Computed values

Formula & Space group & Functional & Remark & Magnetic moment [μB per atom] \\
\hline
tetragonal calcium titanium oxide perovskite & - & HSE06 & - & 0.00 \\
hexagonal ErIrSn & P-62m & r2SCAN & 4f moments left out & 0.00 \\
orthorhombic CdPdO2 & Pmna & r2SCAN & - & 0.00 \\
rhombohedral Ce2NiRh3 & R-3m & r²SCAN+rVV10 & - & 0.00 \\
orthorhombic Co2RuSn2 & Pmma & r2SCAN & - & 0.64 \\
La3Ir2B2N3 & I4/mmm & r2SCAN & - & 0.00 \\
orthorhombic Ca3Cu4Sn4 & Immm & r2SCAN & - & 0.00 \\
tetragonal Hf3Re2Ag & P4/mmm & r2SCAN & - & 0.00 \\
Sc2Rh5CuB2 & P4/mbm & r2SCAN & - & 0.00 \\
tetragonal TlYTe4 & P4/nbm & r²SCAN+rVV10 & - & 0.00 \\
tetragonal AgMg2AlSe4 & I-42m & HSE06 & - & 0.00 \\
LaScSb & I4/mmm & r2SCAN & - & 0.60 \\
hexagonal AgCd3 & P-6m2 & r²SCAN+rVV10 & - & 0.00 \\
VFeAs2 & Pmc21 & r2SCAN & - & 0.00 \\
NaTbSe2 & I41/amd & rev-vdW-DF2 & 4f moments left out & 0.00 \\
orthorhombic CsIn2Br3 & Cmcm & r²SCAN+rVV10 & - & 0.00 \\
tetragonal CuHg2InS4 & I-42m & r2SCAN & - & 0.00 \\
tetragonal Al2BiSb & I-42d & r2SCAN & - & 0.00 \\
rhombohedral Bi15Sc16TaS48 & R3 & r2SCAN & the magnetic order is undecided & 0.03 \\
orthorhombic Tb3Ir3Ga8 & Immm & r2SCAN & 4f moments left out & 0.00 \\
B3 beryllium selenide & - & HSE06 & - & 0.00 \\
orthorhombic NbGaGe & Fdd2 & r²SCAN+rVV10 & - & 0.00 \\
orthorhombic CaGaO(BO3) & Ccc2 & HSE06 & - & 0.00 \\
Sc4ZnS2 & Cmcm & r2SCAN & - & 0.00 \\